DFT results

Formula & Case & Functional & Remark & Result \\
\hline
the reaction CH3C(CH)CH* → CH3CCH* + CH* on Al/Rh-terminated RhAl(110) & - & harmonic transition-state theory on r2SCAN+rVV10//rev-vdW-DF2 & the same calculation in rev-vdW-DF2 missed its lab check on barriers; the saddle has no imaginary mode on a rigid slab; the barrier may be too low, as DFT didn't follow the whole path & log10 k_fwd (s⁻¹) at 200 °C 0.1; log10 k_fwd (s⁻¹) at 300 °C 2.4; log10 k_fwd (s⁻¹) at 400 °C 4.0; log10(k_rev/s⁻¹) at 300 °C, per site at unit coverages 1.6 \\
CHOH* dissociation to COH* + H* on the Ti5Si3(0001) surface exposing both Si and Ti & - & harmonic transition-state theory on r2SCAN+rVV10//rev-vdW-DF2 & the same calculation in rev-vdW-DF2 missed its lab check on barriers; run without spin, with rev-vdW-DF2's change with spin added; the program warned about an electronic state; the saddle is mainly another motion than the bond's breaking & log10 k_fwd (s⁻¹) at 200 °C 4.1; log10 k_fwd (s⁻¹) at 300 °C 5.7; log10 k_fwd (s⁻¹) at 400 °C 6.8; log10(k_rev/s⁻¹) at 300 °C, per site at unit coverages -2.6 \\
the gas-phase dissociation As(tBu)Cl2⁺ → As(tBu)Cl + Cl⁺ & - & ωB97M-V//ωB97X-D3(BJ) & not checked against measurements & dissociation energy at 0 K 7.55 eV \\
pristine Si(100) with tilted dimers in a p(2×2) arrangement & reaction Si2H6 → SiH2(SiH3)* + H*, 1.18 nm² periodic slab model & r2SCAN+rVV10 & not checked against measurements & energy of the adsorbed products relative to the separated reactants -2.23 eV \\
baddeleyite-type hafnium dioxide & Hg_{Hf}, most favourable atomic arrangement for each defect charge & DD-r2SCAN & not checked against measurements & P_min (q = -2, EF at VBM), lowest principal value of the elastic dipole tensor Pij (P > 0 for expansion) 9.7 eV; P2 (principal elastic dipole components ordered P1 ≤ P2 ≤ P3, positive = expansive), q = -2, EF = E_VBM 13.4 eV; largest eigenvalue of the defect force-dipole tensor at charge -2, with the Fermi level at the valence band edge (positive when the defect expands the lattice) 20.6 eV \\
insertion SiCl4(g) + SiCl2(g) → Si2Cl6(g) & - & CCSD(T)//ωB97X-D3(BJ) & the same calculation in ωB97M-V missed its lab check on activation energies & Δ‡H at 298 K (singlet PES, referenced to separated reactants) 60.9 kJ/mol \\
an O vacancy with added 2 H near the interface of amorphous Al2O3 on amorphous InGaZnO4 & 1.6 Å into the amorphous InGaZnO4 from interface 2 & r2SCAN & one site in one model; includes a wider rearrangement of the stack; the passivant doesn't stay bonded at the defect; not checked against measurements & binding energy against dissociation into 2 free H atoms (positive = bound), with charge +1 conserved 3.84 eV \\
rock-salt magnesia & P_{O}, spin magnetic moments of 2 and 1 μB in charge states +1 and 0, respectively & HISS & the carrier changes its orbital on the way; from an extrapolated curve; such barriers missed their lab check, and real ones can be far lower & classical activation energy for hole capture at charge 0, from the CC diagram 0.57 eV \\